Simulation summary

According to LDA, the (001) face of K2NiF4-type K<sub>2</sub>CoF<sub>4</sub> (6.5 Å thick layer) has a magnetic moment per atom of 0.43 μB per atom.

According to HSE12, the (100) surface of MnCo4Ni4 (space group I4/mmm) (11.1 Å film) has a magnetic moment per atom of 1.71 μB per atom.

At the LDA level, the (001) face of gamma-LiFeO<sub>2</sub> (6.1 Å thick layer) shows a magnetic moment per atom of 0.99 μB per atom.

At the HSE06+D3 level, a two-dimensional (2D) nanosheet of Mg<sub>2</sub>VI<sub>6</sub> (space group P-31m) (2 layers thick) shows a magnetic moment per atom of 0.33 μB per atom.

According to r²SCAN, LaMnIn<sub>5</sub> (space group P4/mmm) has a magnetic moment per atom of 0.50 μB per atom.

According to PBEsol, CrCu<sub>8</sub> (space group I4/mmm) has a magnetic moment per atom of 0.44 μB per atom.

According to PBEsol, FePtCuNi<sub>2</sub> (space group Pm) has a magnetic moment per atom of 0.77 μB per atom.

According to SOGGA, Fe<sub>4</sub>Pd<sub>4</sub>Ni (space group I4/mmm) has a magnetic moment per atom of 1.51 μB per atom.

According to PBEsol, the (100) face of VPd<sub>5</sub>Au<sub>2</sub> (space group I4/mmm) (9.8 Å thick layer) has a magnetic moment per atom of 0.09 μB per atom.

At the PBEsol+SOC level, the (10-10) face of V<sub>4</sub>Au<sub>2</sub>CN (space group P-3m1) (5.0 Å thick layer) shows a magnetic moment per atom of 0.35 μB per atom.

According to HSE06, Mn6Sn2CN (space group C2/m) (remark: doubtful: it relaxed to a cell whose proportions differ from the given one's by over 8%) has a magnetic moment per atom of 2.46 μB per atom.

According to LDA, TaCoNi (space group I4mm) has a magnetic moment per atom of 0.03 μB per atom.

According to OFR2, the (11-20) surface of Ru2CoNi (space group P-6m2) (7.8 Å film) has a magnetic moment per atom of 0.55 μB per atom.

At the r²SCAN level, the (110) face of VNi<sub>2</sub>Al (space group P4/mmm) (3.7 Å thick layer) shows a magnetic moment per atom of 0.40 μB per atom.

At the r²SCAN level, a thin film exposing the (001) face of Fe<sub>2</sub>Pd<sub>6</sub>Ag (thickness ≈ 8 Å, indices referred to the ordered cell) shows a magnetic moment per atom of 0.99 μB per atom.

According to r²SCAN, the (010) face of Co<sub>4</sub>PdNi (space group Amm2) (6.4 Å thick layer) has a magnetic moment per atom of 1.48 μB per atom.

At the rev-vdW-DF2 level, OsHBr2Cl4 (space group C2/m) shows a magnetic moment per atom of 0.37 μB per atom.

At the LDA level, the (11-20) face of UAuSn (space group P6<sub>3</sub>/mmc) (10.0 Å thick layer) shows a magnetic moment per atom of 0.94 μB per atom.

At the HSEsol level, the (001) surface of KFeCl4 (space group P21/c) (14.6 Å film) shows a magnetic moment per atom of 0.83 μB per atom.

At the WC level, a thin film exposing the (11-20) face of NiF<sub>3</sub> (roughly 10 angstroms thick) shows a magnetic moment per atom of 0.29 μB per atom.

According to PBEsol, the (100) surface of Co2WSi2 (space group I4/mmm) (3.5 Å film) has a magnetic moment per atom of 0.31 μB per atom.

At the PBEsol level, the (10-10) face of FeCo<sub>3</sub> (space group P-3m1) (8.5 Å thick layer) (remark: doubtful) shows a magnetic moment per atom of 1.49 μB per atom.

According to r²SCAN, Fe<sub>4</sub>Pd<sub>3</sub>Ni (space group C2/m) has a magnetic moment per atom of 1.73 μB per atom.

According to LDA, ScMnGe (space group P4/nmm) has a magnetic moment per atom of 0.74 μB per atom.

At the optB86b-vdW level, the (110) face of MnAl (space group Pm-3m) (6.2 Å thick layer) shows a magnetic moment per atom of 1.49 μB per atom.

At the LDA level, Fe<sub>3</sub>As (space group P6<sub>3</sub>/mmc) shows a magnetic moment per atom of 1.75 μB per atom.

According to SOGGA, beta-RbCrCl<sub>3</sub> (remark: not the ground state) has a magnetic moment per atom of 0.80 μB per atom.

According to HISS, a two-dimensional (2D) nanosheet of NpI<sub>3</sub> (space group Cmcm) (layer number N = 1) has a magnetic moment per atom of 1.00 μB per atom.

At the TASK level, EuFe5 (space group P6/mmm) shows a magnetic moment per atom of 3.25 μB per atom.

At the GAM level, the (110) face of Co<sub>2</sub>PdAl<sub>3</sub> (space group P4/mmm) (4.0 Å thick layer) shows a magnetic moment per atom of 0.37 μB per atom.

At the r²SCAN level, a (100) film of WRh2Co (about 8 Å thick ({0001} on the underlying hexagonal axes), with Mo for the outermost Co) shows a magnetic moment per atom of 0.20 μB per atom.

At the r²SCAN level, the (110) face of ErPtSb (space group F-43m) (4.6 Å thick layer) shows a magnetic moment per atom of 0.97 μB per atom.